Calculated properties

SrPd2Bi2 in P4/nmm by r2SCAN+rVV10 (remark: has imaginary modes) → most imaginary phonon frequency -37 cm-1, highest phonon frequency 165 cm-1
Sr3GeTe4 in Pmn21 by r2SCAN+rVV10 → rms displacement at 298 K (Te, a) 0.121 Å, rms displacement at 298 K (Te, b) 0.120 Å, rms displacement at 298 K (Te, c) 0.120 Å
K2Ge(IO3)6 in No. 148 by DFT (r2SCAN) → electronic permittivity 3.93, ionic permittivity 8.57, refractive index 1.98, birefringence 0.006, reflectance below the gap 0.108, electronic polarisability 48.4 Å³ per formula unit
CoSO4 in Cmcm, at 300 K by r2SCAN+U → lattice thermal conductivity 6.5 W/(m K), isotopically pure lattice thermal conductivity 6.5 W/(m K), lattice thermal conductivity in 100 nm grains 4.9 W/(m K), lattice thermal diffusivity 2.7 mm²/s, isochoric heat capacity 2.41 MJ/(m³ K), heat capacity weighted anharmonic linewidth percent of frequency 2.0